Calculated properties

According to r2SCAN, ThAuSi [P-6m2] has a magnetic moment of 0.00 μB/atom.
According to r2SCAN, magnesium iodate (Mg(IO3)2) [P21] has a magnetic moment of 0.00 μB/atom.